compound; case; method; remark; Gibbs energy barrier at 25 °C (largest rise from the reactants or any minimum reached first) [kJ/mol]
aqueous Si–N hydrolysis of the SiF3-N(SiH3)2 cluster model of SiN_x with water as the attacking species; 3 further explicit waters, in pure water, an alternative to the lowest path found, associative path; PBE0-D3(BJ)/SMD//B3LYP-D4; "this method missed its lab check; ωB97M-V's Si-N barriers are far below those from measured etch rates"; 36.4
aqueous cleavage of the Ge-Si bond of GeH-Si at a corner of a ten-atom cage cut from silicon and capped with H, as on a (111) face, with Si elsewhere (a cluster model of SiGe) by water; 3 further explicit waters, in pure water, an alternative to the lowest path found, direct path with no adduct; ωB97M-V/SMD//B3LYP-D4; "this method missed its lab check; ωB97M-V's barriers for Ge and SiGe are far above those from measured etch rates"; 200.3